DFT results

* Ti(OMe)4 adsorbed on amorphous SiO2 with 4.1 OH per nm², coverage 0.69 per nm², intact: HSE06-D3//r²SCAN+rVV10 (remark: the same calculation in r2SCAN+rVV10 missed its lab check; one small patch, and a learned potential made the glass; counts from the monomer, though the vapour can be largely dimers; the surface is metastable, as it has a lower form) adsorption energy (negative if bound) -1.37 eV
* H₂O on an unpassivated Si(100) wafer surface, p(2×2) with buckled dimers, intact molecule, surface coverage 0.85 nm^-2: RPA@PBEsol//r²SCAN+rVV10 (remark: the same calculation in CCSD(T)-corrected RPA+rSE missed its lab check) adsorption energy (negative if bound) -0.71 eV
* pyridine adsorbed on chlorinated monoclinic HfO2(-111), with 2.3 terminal Cl and 6.9 bridging Cl per nm², intact molecule, surface coverage 0.76 nm^-2: RPA@PBEsol//r²SCAN+rVV10 (remark: not checked against measurements) adsorption energy (negative if bound) -0.41 eV
* acetic acid adsorbed on bare α-Al2O3(0001), coverage 0.73 per nm², intact: r²SCAN+rVV10 (remark: at best metastable, as a reacted form is lower in r2SCAN+rVV10) adsorption energy (negative if bound) -1.71 eV